DFT results

With r2SCAN+D3(BJ), we obtain for a 2D slab of gallium monosulfide (R3m, rhombohedral) (layer count 1) an ionisation energy of 6.6 eV. In experiments on GaS (P63/mmc), the ionisation energy is 6.5 eV.
Calculations on the (010) LiC surface (Immm, orthorhombic) (slab thickness = 9.6 Å) with r²SCAN yield an ionisation energy of 6.4 eV.
With PBEsol, we obtain for the (11-20) surface of K4ZnPAs (R3m) (5.6 Å film) an ionisation energy of 2.1 eV.
With HSE06@PBE, we obtain for the (010) surface of monoclinic HfO2 (P21/c) (5.2 Å film) an ionisation energy of 5.1 eV.
With LDA, we obtain for a 2D slab of epsilon-gallium(II) telluride (P-6m2, hexagonal) (layer count 1) an ionisation energy of 5.5 eV. In experiments on GaTe (C2/m), the ionisation energy is 4.95 eV.
With PBEsol+D3(BJ), we obtain for a 2D slab of ordered InSe0.5S0.5 (R3m, rhombohedral) (layer count 1) (remark: doubtful) an ionisation energy of 6.3 eV.
Calculations on the (010) surface of BaSrF2I2 (P21/m) (6.8 Å film) with PBE yield an ionisation energy of 5.6 eV.
Calculations on the (11-20) PbSnGe2 surface (P3m1, trigonal) (slab thickness = 4.5 Å) with PBE yield an ionisation energy of 4.6 eV.